Simulation summary

We ran GGA-PBEsol on Fe3Au [Pm-3m] and found that its magnetic moment is 1.89 μB/atom.
When WS3 [#221] is calculated with GFN1-xTB (tight binding), the mean atomic volume is 25.4 A^3/atom.
When AlN [#216] (-1% equibiaxial strain in (111)) is calculated with GGA-PBE, the electron effective mass m* is 0.37 m_0.
When Cu2CoAuP2 [#31] is calculated with PW91, the theoretical bandgap energy is 0.00 eV.